Simulation summary

a single In adatom at an A step (with a square microfacet) of Cu(111) by transition-state theory on RPBE with r2SCAN+rVV10's prefactor (remark: the same calculation in r2SCAN+rVV10 missed its lab check on barriers; only a scale, as the barrier is under 3 kT) -> jump rate per path parallel to the step at its foot, 250 °C 1.6e+11 s⁻¹, jump rate per path parallel to the step at its foot, 400 °C 2.8e+11 s⁻¹
single Fe adatom at a type-A step edge (square microfacet) of Ni(111) by transition-state theory on RPBE (remark: the same calculation in r2SCAN+rVV10 missed its lab check on barriers) -> jump rate per path parallel to the step at its foot, 25 °C 1.7e+06 s⁻¹, jump rate per path parallel to the step at its foot, 100 °C 3.3e+07 s⁻¹, jump rate per path parallel to the step at its foot, 250 °C 9.5e+08 s⁻¹, jump rate per path parallel to the step at its foot, 400 °C 6.1e+09 s⁻¹
single Co adatom at a type-A step edge (square microfacet) of Mg(0001) by transition-state theory on PBEsol with r2SCAN+rVV10's prefactor (remark: the same calculation in r2SCAN+rVV10 missed its lab check on barriers; the adatom is metastable, as it's lower once it enters or rearranges the surface) -> jump rate per path parallel to the step at its foot, 25 °C 2.8 s⁻¹, jump rate per path parallel to the step at its foot, 100 °C 780 s⁻¹, jump rate per path parallel to the step at its foot, 250 °C 470000 s⁻¹, jump rate per path parallel to the step at its foot, 400 °C 1.6e+07 s⁻¹
Zr/Rh(100), single adatom at a close-packed step by transition-state theory on r2SCAN+rVV10 with PBEsol's prefactor (remark: this method missed its lab check on barriers; the program warned about an electronic state; the slab's magnetism may be an artefact) -> jump rate per path parallel to the step at its foot, 25 °C 700 s⁻¹, jump rate per path parallel to the step at its foot, 100 °C 62000 s⁻¹, jump rate per path parallel to the step at its foot, 250 °C 1e+07 s⁻¹, jump rate per path parallel to the step at its foot, 400 °C 1.8e+08 s⁻¹